{"compound": "Pd4AgHg3", "space_group": "P4/mmm", "method": "DFT-r2SCAN", "shear modulus of elasticity [GPa]": 39, "Young's modulus [GPa]": 107}
{"compound": "rhombohedral Ni6Cd2TlSn2", "space_group": "R-3m, rhombohedral", "method": "DFT-r2SCAN", "shear modulus of elasticity [GPa]": 33, "Young's modulus [GPa]": 87}
{"compound": "tetragonal Na2Au", "space_group": "I4/mcm, tetragonal", "method": "r2SCAN+rVV10", "shear modulus of elasticity [GPa]": 13, "Young's modulus [GPa]": 34}
{"compound": "Li2Ca2IF5", "space_group": "P4/nmm", "method": "DFT-r2SCAN", "shear modulus of elasticity [GPa]": 19, "Young's modulus [GPa]": 48}
{"compound": "Pb2Ti3O8", "space_group": "C2/m", "method": "DFT-r2SCAN", "shear modulus of elasticity [GPa]": 38, "Young's modulus [GPa]": 97}
{"compound": "monoclinic Cd2SbBr2", "space_group": "P2_1, monoclinic", "method": "DFT-r2SCAN", "shear modulus of elasticity [GPa]": 11, "Young's modulus [GPa]": 29}
{"compound": "orthorhombic YZrPt2", "space_group": "Amm2, orthorhombic", "method": "DFT-r2SCAN", "shear modulus of elasticity [GPa]": 35.9, "Young's modulus [GPa]": 99.3}
{"compound": "tetragonal Mn2Rh2Sb", "space_group": "P4/nmm, tetragonal", "method": "DFT-r2SCAN", "shear modulus of elasticity [GPa]": 51, "Young's modulus [GPa]": 135}
{"compound": "orthorhombic SrCaCuO2I2", "space_group": "Cmcm, orthorhombic", "method": "r2SCAN+U+rVV10", "shear modulus of elasticity [GPa]": 25, "Young's modulus [GPa]": 62}
{"compound": "triclinic Ni12Pt12Si22BAs", "space_group": "P1, triclinic", "method": "DFT-r2SCAN", "shear modulus of elasticity [GPa]": 83, "Young's modulus [GPa]": 217}
{"compound": "BiAsTe3", "space_group": "Fdd2", "method": "r2SCAN+rVV10", "shear modulus of elasticity [GPa]": 13, "Young's modulus [GPa]": 33}
{"compound": "triclinic Na8Sn4O11", "space_group": "P1, triclinic", "method": "DFT-r2SCAN", "shear modulus of elasticity [GPa]": 49, "Young's modulus [GPa]": 122}
{"compound": "monoclinic Sc3Hf3C5", "space_group": "C2/m, monoclinic", "method": "DFT-r2SCAN", "shear modulus of elasticity [GPa]": 119, "Young's modulus [GPa]": 283}
{"compound": "hexagonal La7Pd3", "space_group": "P6_3mc, hexagonal", "method": "DFT-r2SCAN", "shear modulus of elasticity [GPa]": 11, "Young's modulus [GPa]": 31}
{"compound": "triclinic Ca3MgCdO5", "space_group": "P1, triclinic", "method": "DFT-r2SCAN", "shear modulus of elasticity [GPa]": 78, "Young's modulus [GPa]": 195}
{"compound": "trigonal ScHfZrFe5Co", "space_group": "P-3m1, trigonal", "method": "DFT-r2SCAN", "shear modulus of elasticity [GPa]": 82, "Young's modulus [GPa]": 206}